DFT results

We ran r²SCAN on wurtzite-derived ZnTiN₂ and found that its average on-site IFC (Zn) is 134 N/m, its average on-site IFC (Ti) is 406 N/m and its average on-site IFC (N) is 252 N/m.

We ran r²SCAN on monoclinic K₄Be₃O₅ (space group C2/c, monoclinic) and found that its average on-site IFC (K) is 51 N/m, its average on-site IFC (Be) is 303 N/m and its average on-site IFC (O) is 223 N/m.

When monoclinic Zn₂Sn₂SbP₃ (space group C2, monoclinic) is calculated with r²SCAN+rVV10, the average on-site IFC (Zn) is 105 N/m, the average on-site IFC (Sn) is 175 N/m, the average on-site IFC (Sb) is 159 N/m and the average on-site IFC (P) is 163 N/m.

When rhombohedral MgNiO₂ (space group R-3m, rhombohedral) is calculated with r²SCAN+U, the average on-site IFC (Mg) is 185 N/m, the average on-site IFC (Ni) is 206 N/m and the average on-site IFC (O) is 190 N/m.

We ran r²SCAN on orthorhombic Na₄VO₄(OH) (space group Pnma, orthorhombic) and found that its average on-site IFC (Na) is 58 N/m, its average on-site IFC (V) is 834 N/m, its average on-site IFC (O) is 249 N/m and its average on-site IFC (H) is 281 N/m.

We ran r²SCAN+rVV10 on CuAu-ordered CuInTe₂ (space group P-4m2, tetragonal) and found that its average on-site IFC (Cu) is 64 N/m, its average on-site IFC (In) is 114 N/m and its average on-site IFC (Te) is 122 N/m.

When CuGaCl4 (space group P-42c) is calculated with r²SCAN, the average on-site IFC (Cu) is 44 N/m, the average on-site IFC (Ga) is 227 N/m and the average on-site IFC (Cl) is 95 N/m.

When YSc3S6 (space group P21/m) is calculated with r²SCAN, the average on-site IFC (Y) is 122 N/m, the average on-site IFC (Sc) is 129 N/m and the average on-site IFC (S) is 118 N/m.

We ran r²SCAN on trigonal CaPdTeO₆ (space group P-31c, trigonal) and found that its average on-site IFC (Ca) is 107 N/m, its average on-site IFC (Pd) is 647 N/m, its average on-site IFC (Te) is 699 N/m and its average on-site IFC (O) is 240 N/m.

When GaSbO4 (space group I41md) is calculated with r²SCAN, the average on-site IFC (Ga) is 268 N/m, the average on-site IFC (Sb) is 585 N/m and the average on-site IFC (O) is 261 N/m.

When MnOF (space group C2/m) is calculated with r²SCAN+U, the average on-site IFC (Mn) is 328 N/m, the average on-site IFC (O) is 242 N/m and the average on-site IFC (F) is 108 N/m.

We ran r²SCAN on rhombohedral Cu₃TeS₃Cl (space group R3m, rhombohedral) and found that its average on-site IFC (Cu) is 53 N/m, its average on-site IFC (Te) is 156 N/m, its average on-site IFC (S) is 135 N/m and its average on-site IFC (Cl) is 63 N/m.

When 4Ha-TaSe₂ is calculated with r²SCAN+rVV10, the average on-site IFC (Ta) is 242 N/m.

When ZnSc₂O₄ spinel is calculated with r²SCAN, the average on-site IFC (Zn) is 125 N/m, the average on-site IFC (Sc) is 281 N/m and the average on-site IFC (O) is 189 N/m.

We ran r²SCAN on tetragonal CaIr₂Ge₂ (space group I4/mmm, tetragonal) and found that its average on-site IFC (Ca) is 65 N/m, its average on-site IFC (Ir) is 230 N/m and its average on-site IFC (Ge) is 206 N/m.

We ran r²SCAN+U on monoclinic KNiGa₂(PO₄)₃·2H₂O (space group C2/c, monoclinic) and found that its average on-site IFC (K) is 18 N/m, its average on-site IFC (Ni) is 197 N/m, its average on-site IFC (Ga) is 350 N/m, its average on-site IFC (H) is 268 N/m, its average on-site IFC (P) is 1025 N/m and its average on-site IFC (O) is 395 N/m.

We ran r²SCAN on Ca3Si2As4 (space group C2/c) and found that its average on-site IFC (Ca) is 66 N/m, its average on-site IFC (Si) is 206 N/m and its average on-site IFC (As) is 124 N/m.

We ran r²SCAN on hexagonal LaCrGe₃ (space group P6₃/mmc, hexagonal) and found that its average on-site IFC (La) is 103 N/m, its average on-site IFC (Cr) is 121 N/m and its average on-site IFC (Ge) is 119 N/m.

When SrGaGe (space group P63/mmc) is calculated with r²SCAN, the average on-site IFC (Sr) is 68 N/m, the average on-site IFC (Ga) is 97 N/m and the average on-site IFC (Ge) is 104 N/m.

When tetragonal Y₂VO₄(AsO₄) (space group I-4m2, tetragonal) is calculated with r²SCAN, the average on-site IFC (Y) is 218 N/m, the average on-site IFC (V) is 826 N/m, the average on-site IFC (As) is 799 N/m and the average on-site IFC (O) is 257 N/m.

We ran r²SCAN on monoclinic Ti₅S₈ (space group C2/m, monoclinic) and found that its average on-site IFC (Ti) is 138 N/m and its average on-site IFC (S) is 144 N/m.

We ran r²SCAN+rVV10 on rhombohedral ordered Hg₀.₂Cd₀.₈Te (space group R3m, rhombohedral) and found that its average on-site IFC (Hg) is 63 N/m, its average on-site IFC (Cd) is 77 N/m and its average on-site IFC (Te) is 103 N/m.

When cubic LaY₃O₆ (space group Ia-3, cubic) is calculated with r²SCAN, the average on-site IFC (La) is 222 N/m, the average on-site IFC (Y) is 236 N/m and the average on-site IFC (O) is 148 N/m.

We ran r²SCAN+rVV10 on monoclinic Ag₂CdSnTe₃S (space group Cm, monoclinic) and found that its average on-site IFC (Ag) is 52 N/m, its average on-site IFC (Cd) is 71 N/m, its average on-site IFC (Sn) is 157 N/m, its average on-site IFC (Te) is 105 N/m and its average on-site IFC (S) is 118 N/m.